First-principles data

When Zr3Si (Pm-3n, #223) is calculated with r²SCAN, the ρ is 6.24 g/cm3, the E_coh per atom is 5.79 eV per atom and the DOS at EF is 1.12 per eV per atom.
We ran r²SCAN on Ta3As2Te2 (R-3m, #166) and found that its ρ is 10.25 g/cm3, its E_hull (compound itself excluded from the hull) is 33 meV/atom, its E_coh per atom is 5.39 eV per atom and its DOS at EF is 0.42 per eV per atom.
When Ba3Sn2O9H4 (C2/m, #12) is calculated with r2SCAN+rVV10, the ρ is 6.27 g/cm3, the E_hull (compound itself excluded from the hull) is 51 meV/atom and the E_coh per atom is 4.81 eV per atom.
When BeCN2 (I-4m2, #119) is calculated with r²SCAN, the ρ is 2.15 g/cm3, the E_hull (compound itself excluded from the hull) is 57 meV/atom and the E_coh per atom is 5.78 eV per atom.